tantalum disilicide (#180), isolated [0001] wire in vacuum, 0.47 nm in diameter,, longitudinal transport at 300 K, one 8-atom Ta₃Si₅ unit per period by PBEsol + non-self-consistent spin-orbit coupling on rescaled r2SCAN geometries (remark: not checked against measurements; very sensitive to the Fermi level) → conductance in the ballistic limit 1.92 G₀, G_ballistic/A 0.850 ×10¹⁵ S/m², ballistic conductance per unit area relative to bulk 2.52, electrical conductivity normalized to the bulk value for the same constant relaxation time 1.56
OsAl (#221), isolated [100] wire in vacuum, 0.83 nm in diameter,, longitudinal transport at 300 K, one 12-atom Al₆Os₆ unit per period by RPBE on rescaled r2SCAN geometries (remark: not checked against measurements; functionals differ widely on its moments; its moments gain little, and may vanish with more k-points) → ballistic conductance at E − EF = -0.2 eV 9.07 G₀, ballistic conductance at E − EF = -0.1 eV 10.4 G₀, ballistic conductance at E − EF = +0.1 eV 8.04 G₀, ballistic conductance at E − EF = +0.2 eV 7.52 G₀
titanium disilicide (#63), isolated [001] wire in vacuum, 1.23 nm in diameter,, longitudinal transport at 300 K, one 30-atom Ti₁₀Si₂₀ unit per period by r2SCAN (remark: not checked against measurements; very sensitive to the Fermi level) → conductance in the ballistic limit 4.11 G₀, G_ballistic/A 0.267 ×10¹⁵ S/m², ballistic conductance per unit area relative to bulk 0.713, electrical conductivity normalized to the bulk value for the same constant relaxation time 0.447
columbium (#229), isolated [100] wire in vacuum, 0.46 nm in diameter,, 3 atoms per unit cell, T = 300 K, transport along the wire axis by PBEsol on rescaled r2SCAN geometries (remark: not checked against measurements; functionals differ widely on its moments) → ballistic conductance at E − EF = -0.2 eV 3.95 G₀, ballistic conductance at E − EF = -0.1 eV 3.99 G₀, ballistic conductance at E − EF = +0.1 eV 2.93 G₀, ballistic conductance at E − EF = +0.2 eV 2.38 G₀
Cu3Al (Pmmn), free-standing 0.76 nm diameter [100] nanowire, with the a axis shorter than b, 16 atoms per repeat, as Al4Cu12, 300 K, current along the wire by PBEsol on rescaled r2SCAN geometries (remark: not checked against measurements) → conductance in the ballistic limit 5.19 G₀, G_ballistic/A 0.878 ×10¹⁵ S/m², ballistic conductance per unit area relative to bulk 0.832, electrical conductivity normalized to the bulk value for the same constant relaxation time 0.775
ZrN (Fm-3m), free-standing 1.03 nm diameter [100] nanowire, 32 atoms per repeat, as Zr16N16, 300 K, current along the wire by r2SCAN (remark: not checked against measurements) → conductance in the ballistic limit 9.14 G₀, G_ballistic/A 0.843 ×10¹⁵ S/m², ballistic conductance per unit area relative to bulk 0.803, electrical conductivity normalized to the bulk value for the same constant relaxation time 0.543
ditungsten nitride (#141), isolated [100] wire in vacuum, 0.8 nm in diameter,, longitudinal transport at 300 K, one 18-atom W₁₂N₆ unit per period by r2SCAN (remark: not checked against measurements; partly reconstructed from the ideal cut) → conductance in the ballistic limit 4.38 G₀, G_ballistic/A 0.670 ×10¹⁵ S/m², ballistic conductance per unit area relative to bulk 0.762, electrical conductivity normalized to the bulk value for the same constant relaxation time 0.461
Ta2N (P-3m1), free-standing 0.58 nm diameter [2-1-10] nanowire, 6 atoms per repeat, as Ta4N2, 300 K, current along the wire by PBEsol on rescaled r2SCAN geometries (remark: not checked against measurements) → ballistic conductance at E − EF = -0.2 eV 3.22 G₀, ballistic conductance at E − EF = -0.1 eV 3.98 G₀, ballistic conductance at E − EF = +0.1 eV 5.80 G₀, ballistic conductance at E − EF = +0.2 eV 6.41 G₀
Ta (Im-3m), free-standing 1.54 nm diameter [110] nanowire, 48 atoms per repeat, 300 K, current along the wire by PBEsol on rescaled r2SCAN geometries (remark: not checked against measurements; functionals differ widely on its moments) → conductance in the ballistic limit 12.9 G₀, G_ballistic/A 0.547 ×10¹⁵ S/m², ballistic conductance per unit area relative to bulk 0.305, electrical conductivity normalized to the bulk value for the same constant relaxation time 0.101
TiN (Fm-3m), free-standing 0.63 nm diameter [111] nanowire, 24 atoms per repeat, as Ti12N12, 300 K, current along the wire by RPBE on rescaled r2SCAN geometries (remark: not checked against measurements) → ballistic conductance at E − EF = -0.2 eV 0.903 G₀, ballistic conductance at E − EF = -0.1 eV 1.14 G₀, ballistic conductance at E − EF = +0.1 eV 2.08 G₀, ballistic conductance at E − EF = +0.2 eV 1.65 G₀
trimolybdenum silicide (#223), isolated [110] wire in vacuum, 0.87 nm in diameter,, longitudinal transport at 300 K, one 28-atom Mo₂₁Si₇ unit per period by PBEsol + non-self-consistent spin-orbit coupling on rescaled r2SCAN geometries (remark: not checked against measurements) → ballistic conductance at E − EF = -0.2 eV 1.89 G₀, ballistic conductance at E − EF = -0.1 eV 2.56 G₀, ballistic conductance at E − EF = +0.1 eV 2.56 G₀, ballistic conductance at E − EF = +0.2 eV 2.30 G₀
hafnium disilicide (#63), isolated [001] wire in vacuum, 1.3 nm in diameter,, longitudinal transport at 300 K, one 30-atom Hf₁₀Si₂₀ unit per period by PBEsol on rescaled r2SCAN geometries (remark: not checked against measurements) → ballistic conductance at E − EF = -0.2 eV 4.97 G₀, ballistic conductance at E − EF = -0.1 eV 4.73 G₀, ballistic conductance at E − EF = +0.1 eV 6.24 G₀, ballistic conductance at E − EF = +0.2 eV 8.83 G₀
ScAl (#221), isolated [100] wire in vacuum, 1.08 nm in diameter,, longitudinal transport at 300 K, one 16-atom Al₈Sc₈ unit per period by PBEsol on rescaled r2SCAN geometries (remark: not checked against measurements; functionals differ widely on its moments; its moments gain little, and may vanish with more k-points) → conductance in the ballistic limit 7.69 G₀, G_ballistic/A 0.665 ×10¹⁵ S/m², ballistic conductance per unit area relative to bulk 1.79, electrical conductivity normalized to the bulk value for the same constant relaxation time 1.67
TiSi (Pnma), free-standing 1.36 nm diameter [010] nanowire, 36 atoms per repeat, as Ti18Si18, 300 K, current along the wire by RPBE on rescaled r2SCAN geometries (remark: not checked against measurements; functionals differ widely on its moments) → conductance in the ballistic limit 4.16 G₀, G_ballistic/A 0.216 ×10¹⁵ S/m², ballistic conductance per unit area relative to bulk 0.856, electrical conductivity normalized to the bulk value for the same constant relaxation time 0.344, relative contribution of the majority spin channel to the total ballistic conductance 52 %
cobalt monosilicide (#198), isolated [100] wire in vacuum, 0.78 nm in diameter,, longitudinal transport at 300 K, one 20-atom Co₁₀Si₁₀ unit per period by r2SCAN (remark: not checked against measurements; magnetic here, unlike the bulk, perhaps spuriously; functionals differ widely on its moments; another spin state competes; another spin state is nearly tied, and may conduct very differently; very sensitive to the Fermi level) → ballistic conductance at E − EF = -0.2 eV 1.78 G₀, ballistic conductance at E − EF = -0.1 eV 1.25 G₀, ballistic conductance at E − EF = +0.1 eV 2.04 G₀, ballistic conductance at E − EF = +0.2 eV 1.12 G₀
TaC (Fm-3m), free-standing 1.04 nm diameter [110] nanowire, 24 atoms per repeat, as Ta12C12, 300 K, current along the wire by PBEsol on rescaled r2SCAN geometries (remark: not checked against measurements) → ballistic conductance at E − EF = -0.2 eV 7.88 G₀, ballistic conductance at E − EF = -0.1 eV 5.95 G₀, ballistic conductance at E − EF = +0.1 eV 4.79 G₀, ballistic conductance at E − EF = +0.2 eV 5.19 G₀
palladium monosilicide (#62), isolated [001] wire in vacuum, 0.43 nm in diameter,, longitudinal transport at 300 K, one 6-atom Pd₃Si₃ unit per period by PBEsol + non-self-consistent spin-orbit coupling on rescaled r2SCAN geometries (remark: not checked against measurements; partly reconstructed from the ideal cut; gapped, so only thermal carriers conduct and the value is very unsure) → conductance in the ballistic limit 0.0001 G₀, G_ballistic/A 0.000 ×10¹⁵ S/m², ballistic conductance per unit area relative to bulk 0.0001, electrical conductivity normalized to the bulk value for the same constant relaxation time 0.000
rhodium monosilicide (#198), isolated [111] wire in vacuum, 1.3 nm in diameter,, longitudinal transport at 300 K, one 84-atom Rh₄₂Si₄₂ unit per period by r2SCAN (remark: not checked against measurements; partly reconstructed from the ideal cut) → conductance in the ballistic limit 2.01 G₀, G_ballistic/A 0.117 ×10¹⁵ S/m², ballistic conductance per unit area relative to bulk 1.17, electrical conductivity normalized to the bulk value for the same constant relaxation time 0.381
niobium monoarsenide (#109), isolated [100] wire in vacuum, 1.65 nm in diameter,, longitudinal transport at 300 K, one 42-atom Nb₂₁As₂₁ unit per period by RPBE on rescaled r2SCAN geometries (remark: not checked against measurements; partly reconstructed from the ideal cut; its moments gain little, and may vanish with more k-points) → ballistic conductance at E − EF = -0.2 eV 6.53 G₀, ballistic conductance at E − EF = -0.1 eV 6.42 G₀, ballistic conductance at E − EF = +0.1 eV 5.12 G₀, ballistic conductance at E − EF = +0.2 eV 6.29 G₀
Re (P63/mmc), free-standing 0.64 nm diameter [2-1-10] nanowire, 6 atoms per repeat, 300 K, current along the wire by PBEsol on rescaled r2SCAN geometries (remark: not checked against measurements) → conductance in the ballistic limit 6.13 G₀, G_ballistic/A 1.49 ×10¹⁵ S/m², ballistic conductance per unit area relative to bulk 1.29, electrical conductivity normalized to the bulk value for the same constant relaxation time 1.10
osmium monosilicide (#221), isolated [111] wire in vacuum, 0.56 nm in diameter,, longitudinal transport at 300 K, one 10-atom Os₅Si₅ unit per period by PBEsol on rescaled r2SCAN geometries (remark: not checked against measurements; partly reconstructed from the ideal cut; its moments gain little, and may vanish with more k-points) → ballistic conductance at E − EF = -0.2 eV 3.33 G₀, ballistic conductance at E − EF = -0.1 eV 2.61 G₀, ballistic conductance at E − EF = +0.1 eV 2.13 G₀, ballistic conductance at E − EF = +0.2 eV 2.45 G₀
diplatinum silicide (#139), isolated [110] wire in vacuum, 0.8 nm in diameter,, longitudinal transport at 300 K, one 18-atom Pt₁₂Si₆ unit per period by r2SCAN (remark: not checked against measurements) → ballistic conductance at E − EF = -0.2 eV 2.60 G₀, ballistic conductance at E − EF = -0.1 eV 1.21 G₀, ballistic conductance at E − EF = +0.1 eV 1.94 G₀, ballistic conductance at E − EF = +0.2 eV 2.27 G₀
PtAl2 (Fm-3m), free-standing 0.82 nm diameter [100] nanowire, 18 atoms per repeat, as Al12Pt6, 300 K, current along the wire by PBEsol + non-self-consistent spin-orbit coupling on rescaled r2SCAN geometries (remark: not checked against measurements) → ballistic conductance at E − EF = -0.2 eV 2.95 G₀, ballistic conductance at E − EF = -0.1 eV 3.09 G₀, ballistic conductance at E − EF = +0.1 eV 3.62 G₀, ballistic conductance at E − EF = +0.2 eV 2.15 G₀